DFT results

1. TlCuS (P4/nmm), freestanding sheet, 1L: DFT-LDA ionization potential (IP) 3.70 eV
2. KLiS (P4/nmm), (100) surface, 12.8 Å film: r²SCAN+rVV10 computed minimum direct energy gap 3.038 eV
3. Mg2LaCd3 (Amm2): GGA-PBEsol ΔE$_f$ -0.17 eV atom⁻¹
4. Mg$_2$RhSi (P6$_3$/mmc): r²SCAN volume 16.7 Å³ per atom